Q: What does MACE-MPA-0 (machine-learned potential) give for Cd3HgS2Te2 (R3m)?
A: The minimum optical phonon frequency ω_min at the Γ point (imaginary modes negative) is 22.68 cm^-1.

Task: estimate the PBEsol result for Ni7Ga3 (C2/m).
Answer: minimum optical phonon frequency ω_min at the Γ point (imaginary modes negative) 95.42 cm^-1

Task: estimate the MACE-MPA-0 (machine-learned potential) result for TlRbSn2O3 (R-3m).
Answer: minimum optical phonon frequency ω_min at the Γ point (imaginary modes negative) -75.74 cm^-1

Task: estimate the SevenNet-l3i5 (machine-learned potential) result for UReB3 (P63/mmc) (+1.2% biaxial strain in the (0001) plane).
Answer: minimum optical phonon frequency ω_min at the Γ point (imaginary modes negative) 95.77 cm^-1

Task: estimate the MACE-MPA-0 (machine-learned potential) result for NaAuTe2 (C2/m) (remark: doubtful: it relaxed to a cell whose proportions differ from the given one's by over 8%).
Answer: minimum optical phonon frequency ω_min at the Γ point (imaginary modes negative) 53.49 cm^-1

Q: What does SevenNet-l3i5 (machine-learned potential) give for ScTi2Mn3 (P4/mmm)?
A: The minimum optical phonon frequency ω_min at the Γ point (imaginary modes negative) is 72.56 cm^-1.

Task: estimate the SevenNet-0+D3(BJ) (machine-learned potential) result for C4H6I2N2Zn (Cmcm) (at 2 GPa).
Answer: minimum optical phonon frequency ω_min at the Γ point (imaginary modes negative) -77.74 cm^-1

Q: What does MACE-MPA-0 (machine-learned potential) give for SnGe3S2Te2 (R-3m)?
A: The minimum optical phonon frequency ω_min at the Γ point (imaginary modes negative) is -67.32 cm^-1.

Q: What does PBEsol give for In4Ga2P3As3 (P-4m2)?
A: The minimum optical phonon frequency ω_min at the Γ point (imaginary modes negative) is 40.41 cm^-1.

Q: What does MACE-MPA-0 (machine-learned potential) give for ZrNb3O6 (R-3)?
A: The minimum optical phonon frequency ω_min at the Γ point (imaginary modes negative) is 92.57 cm^-1.

Task: estimate the PET-OMAD-S (machine-learned potential) result for BeMg2SSe2 (Imm2).
Answer: minimum optical phonon frequency ω_min at the Γ point (imaginary modes negative) 58.13 cm^-1

Q: What does SevenNet-0 (machine-learned potential) give for Ta4FeIr3 (I4/mmm)?
A: The minimum optical phonon frequency ω_min at the Γ point (imaginary modes negative) is -62.08 cm^-1.

Task: estimate the SevenNet-0 (machine-learned potential) result for Rb2NaTa3S9 (P-3m1).
Answer: minimum optical phonon frequency ω_min at the Γ point (imaginary modes negative) -138.1 cm^-1

Task: estimate the PET-OMat-S (machine-learned potential) result for TaW2C (Cmmm).
Answer: minimum optical phonon frequency ω_min at the Γ point (imaginary modes negative) 66.30 cm^-1

Q: What does PBEsol give for NaSrTiNbO6 (F-43m)?
A: The minimum optical phonon frequency ω_min at the Γ point (imaginary modes negative) is -115.4 cm^-1, the one-third of the trace of the high-frequency dielectric tensor is 6.239, the static refractive index n(0) averaged over directions is 2.498 and the birefringence n∥ − n⊥ relative to the optic axis is 0.000.

Q: What does PBEsol give for RuCu3Al4 (P4/mmm)?
A: The minimum optical phonon frequency ω_min at the Γ point (imaginary modes negative) is 67.62 cm^-1.

Task: estimate the SevenNet-0 (machine-learned potential) result for Ti2TaNbCo12 (P4/mmm).
Answer: minimum optical phonon frequency ω_min at the Γ point (imaginary modes negative) 95.77 cm^-1

Task: estimate the PBEsol result for HfMnIrGe (F-43m).
Answer: minimum optical phonon frequency ω_min at the Γ point (imaginary modes negative) 171.0 cm^-1

Task: estimate the rVV10 result for C17H13F3O5S (P-1) (at 2 GPa).
Answer: minimum optical phonon frequency ω_min at the Γ point (imaginary modes negative) 28.63 cm^-1

Task: estimate the PET-MAD-S 1.6 (machine-learned potential) result for HfZrC2 (P4/mmm).
Answer: minimum optical phonon frequency ω_min at the Γ point (imaginary modes negative) 165.0 cm^-1

Task: estimate the MACE-MPA-0+D3(BJ) (machine-learned potential) result for AuSbS2 (Pnma).
Answer: minimum optical phonon frequency ω_min at the Γ point (imaginary modes negative) -36.60 cm^-1

Q: What does vdW-DF3-opt1 give for TiMnIrGe (F-43m)?
A: The minimum optical phonon frequency ω_min at the Γ point (imaginary modes negative) is 197.7 cm^-1.

Q: What does SevenNet-l3i5 (machine-learned potential) give for CoNiV2Sb4 (P-3m1)?
A: The minimum optical phonon frequency ω_min at the Γ point (imaginary modes negative) is 64.52 cm^-1.

Task: estimate the r²SCAN result for Ta2Ag9Ni (P4/mmm) (remark: doubtful).
Answer: minimum optical phonon frequency ω_min at the Γ point (imaginary modes negative) 53.29 cm^-1

Task: estimate the PET-OMat-S (machine-learned potential) result for Zn2SbMn3O8 (R-3m) (remark: not the ground state).
Answer: minimum optical phonon frequency ω_min at the Γ point (imaginary modes negative) -147.7 cm^-1

Task: estimate the PET-OMat-S (machine-learned potential) result for Nb3CrAl2Ge2 (P3m1) (remark: not the ground state).
Answer: minimum optical phonon frequency ω_min at the Γ point (imaginary modes negative) 27.61 cm^-1

Q: What does PET-OMat-S (machine-learned potential) give for Mn2CoPd (P4/mmm)?
A: The minimum optical phonon frequency ω_min at the Γ point (imaginary modes negative) is 118.5 cm^-1.

Task: estimate the PET-OMat-S (machine-learned potential) result for Sc2AgLi (Cmcm).
Answer: minimum optical phonon frequency ω_min at the Γ point (imaginary modes negative) 53.20 cm^-1

Q: What does LDA give for HfTaCoSi2 (I-4m2) (remark: doubtful)?
A: The minimum optical phonon frequency ω_min at the Γ point (imaginary modes negative) is -132.3 cm^-1.

Q: What does PBEsol give for SrSbO3 (C2/m)?
A: The minimum optical phonon frequency ω_min at the Γ point (imaginary modes negative) is 67.43 cm^-1, the strong-absorption edge at α = 10 × 10⁴ cm⁻¹ is 1.764 eV, the reflectance R at λ = 589 nm is 38.88 %, the n(589 nm) is 2.533, the k (589 nm) is 2.024 and the n(193 nm) is 2.244.

Task: estimate the PBEsol result for silver monohydride (P63mc).
Answer: minimum optical phonon frequency ω_min at the Γ point (imaginary modes negative) 56.52 cm^-1

Task: estimate the PBEsol result for Hf2Pd3Ag (P4mm).
Answer: minimum optical phonon frequency ω_min at the Γ point (imaginary modes negative) 79.21 cm^-1